Calculated properties

* amorphous HfO2 with 6.7 F per nm², (cyclopentadienyl)tris(dimethylamido)hafnium adsorbed, 1.19 nm² cell: ωB97M-V//r2SCAN+rVV10 (remark: not checked against measurements; one patch of a glass that a learned potential made; the slab has a lower form) molecular adsorption energy (negative if bound) -2.56 eV